DFT results

aqueous [Si(C2H3O2)(OH)4]⁻, trigonal bipyramidal, singlet, ligand bound by 1 carboxyl O; ligand, in any protonation state: acetate
functional: B3LYP-D4/C-PCM with no outer waters
Si-O(carboxy) bond length: 1.935 Å
shortest Si–OH bond length: 1.666 Å
greatest silicon–oxygen distance to coordinated OH⁻: 1.741 Å